DFT results

Calculations on an atomically thin sheet of orthorhombic CrI2 (4 layers) with r2SCAN+rVV10 (remark: doubtful) yield an electron affinity of 4.51 eV.
With PBE, we obtain for a Pb3S2Se(10-10) slab [P-3m1] (14.6 Å film) an electron affinity of 3.94 eV.
With PBEsol, we obtain for the (110) surface of zinc-blende GaP [F-43m] (5.8 Å film) an electron affinity of 5.09 eV. In experiments on the (110) surface of GaP (F-43m), the electron affinity is 3.45 eV (single crystal, (110) face, cleaved surface, approximate preliminary value, photoemission).
With WC, we obtain for an ordered CdSe0.5Te0.5(11-20) slab [P3m1] (6.8 Å film) an electron affinity of 3.76 eV.
With r²SCAN, we obtain for an atomically thin sheet of PtSnSeS3 (remark: doubtful) an electron affinity of 4.74 eV.
With PBE, we obtain for a Sn2CdTe3(10-10) slab [P-3m1] (11.6 Å film) an electron affinity of 4.34 eV.
With PBE+D4, we obtain for an atomically thin sheet of ordered In0.75Ga0.25Se [Cm] (1 layer) (remark: doubtful) an electron affinity of 4.34 eV.
With PBE+D3, we obtain for a film with its surfaces parallel to the (010) planes of Al2GaP3 (about 12 Å thick ({110} on the underlying cubic axes)) an electron affinity of 4.31 eV.
With HSEsol, we obtain for an atomically thin sheet of ordered Bi2S1.5Te1.5 [Cm] (2 layers) (remark: doubtful) an electron affinity of 4.40 eV.
With optB88-vdW, we obtain for an AlGa2SbAs2(100) slab [I-4m2] (4.1 Å film) an electron affinity of 3.96 eV.
With r2SCAN+rVV10, we obtain for a sheet of B6C3Se2S (remark: doubtful) an electron affinity of 3.39 eV.
Calculations on an In2CS(11-20) slab [R3m] (3.8 Å film) with PBEsol yield an electron affinity of 4.17 eV.
With PBEsol, we obtain for an atomically thin sheet of ordered W0.5Mo0.5Se2 an electron affinity of 3.70 eV.
Calculations on a film with its surfaces parallel to the (0001) planes of Al2O3 (about 11 Å thick, with Sc for the outermost Al) with PBEsol yield an electron affinity of 1.03 eV.
With PBE+D3, we obtain for a Ga2InPSb2(010) slab [Imm2] (4.3 Å film) an electron affinity of 4.03 eV.
Calculations on an atomically thin sheet of AgNO2 [Imm2] (3 layers) with r2SCAN+D3(BJ) yield an electron affinity of 5.58 eV.
With PBE, we obtain for a NaCl-type CsI(001) slab (15.3 Å film) an electron affinity of 1.46 eV. Measurements on CsI (Pm-3m) find an electron affinity of 0.1 eV.
Calculations on a Mg3P2(111) slab [Pn-3m] (3.5 Å film) with PBEsol yield an electron affinity of 3.03 eV.
With RPBE, we obtain for a beta-Si3N4(0001) slab (4.4 Å film) an electron affinity of 4.46 eV. When Si3N4 (amorphous) is measured, the electron affinity is 2.1 eV.
Calculations on a (001) slab of galena (PbS) (11.8 Å film) with PBEsol yield an electron affinity of 3.30 eV. Experimentally, PbS (Fm-3m) has an electron affinity of 4.6 eV (300 K).
With HSE06@PBE, we obtain for an atomically thin sheet of ordered W0.5Mo0.5Se1.5Te0.5 [Pmc2_1] (2 layers) (remark: doubtful) an electron affinity of 3.95 eV.
With r2SCAN+D3(BJ), we obtain for an atomically thin sheet of ordered InTe0.5Se0.25S0.25 [Cm] (1 layer) (remark: doubtful) an electron affinity of 4.04 eV.
Calculations on a lonsdaleite Ge(10-10) slab (3.5 Å film, hydrogen-capped) with PBEsol yield an electron affinity of 3.37 eV.
Calculations on the (100) surface of ZrTiO4 [Pmn21] (5.8 Å film) with PBEsol yield an electron affinity of 3.43 eV.
Calculations on the (11-20) surface of ScP [P63/mmc] (3.7 Å film) with PBEsol yield an electron affinity of 4.39 eV.
With LAK, we obtain for a neutral V_Se center in a sheet of ordered AlTe0.25Se0.25S0.5 (32-atom cell) (remark: doubtful) an electron affinity of 3.83 eV.
Calculations on an atomically thin sheet of sudovikovite (PtSe2) (2 layers) with LDA yield an electron affinity of 4.82 eV.
Calculations on the (110) surface of zinc-blende AlAs [F-43m] (10.1 Å film) with PBE+D3 yield an electron affinity of 4.57 eV. Experiment gives AlAs (F-43m) an electron affinity of 3.5 eV (300 K).
With HSE06@PBE, we obtain for a wurtzite ZnSe(11-20) slab (8.0 Å film) an electron affinity of 3.33 eV. Measurements on ZnSe (F-43m) find an electron affinity of 3.9 eV.
Calculations on an ordered GeS0.2Se0.4Te0.4(11-20) slab [R3m] (4.0 Å film) with WC yield an electron affinity of 4.08 eV.
Calculations on an ordered Sn2.5Ge0.5C2(11-20) slab [R3m] (3.7 Å film) with r²SCAN yield an electron affinity of 4.16 eV.
With r2SCAN+rVV10, we obtain for the (110) surface of Y2Sc2InN5 [I4/mmm] (4.7 Å film) an electron affinity of 2.83 eV.